First-principles data

compound, system, functional, remark, typical nearest Co–Co distance [angstrom], representative nearest-Mo distance for Co atoms [angstrom], typical nearest Mo–Mo distance [angstrom]
amorphous-phase Co35Mo65, "melt-quench amorphous model, starting magnetic order ferromagnetic", PBEsol, a learned potential made the glass, 2.39, 2.42, 2.56